First-principles data

Ag2SnSTe2 in Cmc21 was studied in DFT-PBEsol, where its mean atomic volume equals 29.1 Å³ per atom.

V<sub>8</sub>Ir in #139 was studied in DFT-PBEsol, where its mean atomic volume equals 13.0 Å³ per atom.

ZrIn<sub>2</sub>Ga in #139 was studied in DFT-r2SCAN, where its mean atomic volume equals 20.6 Å³ per atom.

Sc<sub>2</sub>Sn in #129 was studied in DFT-PBEsol, where its mean atomic volume equals 23.0 Å³ per atom.

Within r2SCAN+D3(BJ), YbOCl in #12 is found to have a mean atomic volume of 18.0 Å³ per atom.

CaIn<sub>2</sub>Ge<sub>2</sub> in #164 was studied in PET-OMat-S (machine-learned potential), where its mean atomic volume equals 25.9 Å³ per atom.

Within DFT (LDA), Ti2CrSi2 in P4/mbm is found to have a mean atomic volume of 13.5 Å³ per atom.

Ga2Te3Se2 in C2/m was studied in rVV10, where its mean atomic volume equals 30.0 Å³ per atom.

Within rVV10, Bi5SbSe2Te7 in Cm is found to have a mean atomic volume of 34.5 Å³ per atom.

Within MS2, SrCaNH in #74 is found to have a mean atomic volume of 17.8 Å³ per atom.

ZnPb<sub>4</sub>Se<sub>4</sub>Te in #107 was studied in DFT-r2SCAN, where its mean atomic volume equals 29.3 Å³ per atom.

Within SevenNet-0+D3(BJ) (machine-learned potential), Zn<sub>2</sub>SeS in #160 is found to have a mean atomic volume of 21.1 Å³ per atom.

half-Heusler VCoGe was studied in DFT-PBEsol, where its mean atomic volume equals 13.5 Å³ per atom.

Within DFT-PBEsol, NdCoSb2 in P4/nmm is found to have a mean atomic volume of 22.3 Å³ per atom.

Sc<sub>4</sub>AsSe<sub>4</sub> in #87 was studied in r2SCAN+SOC, where its mean atomic volume equals 22.5 Å³ per atom.

Within MACE-MPA-0 (machine-learned potential), Sr<sub>3</sub>Ca<sub>3</sub>As<sub>4</sub>P<sub>2</sub> in #189 is found to have a mean atomic volume of 27.8 Å³ per atom.

MnRu5 in P2/m was studied in PET-OMat-S (machine-learned potential), where its mean atomic volume equals 13.5 Å³ per atom.

Mg2HgS3 in Fdd2 was studied in DFT-r2SCAN, where its mean atomic volume equals 23.7 Å³ per atom.

InGa in Cmmm was studied in r2SCAN+D3(BJ), where its mean atomic volume equals 21.7 Å³ per atom.

TiTa2Mo3 in P4/mmm was studied in PET-OMat-S (machine-learned potential), where its mean atomic volume equals 16.5 Å³ per atom.

Zn<sub>4</sub>Sb<sub>3</sub>PI<sub>4</sub> in #8 was studied in DFT (LDA), where its mean atomic volume equals 30.0 Å³ per atom.

LaScPtNiZn<sub>4</sub> in #38 was studied in HISS, where its mean atomic volume equals 18.1 Å³ per atom.

Within DFT-PBEsol, V<sub>2</sub>Al in #139 is found to have a mean atomic volume of 13.8 Å³ per atom.

Mg2Cd4S2Te3Se in C2 was studied in DFT-PBEsol, where its mean atomic volume equals 23.5 Å³ per atom.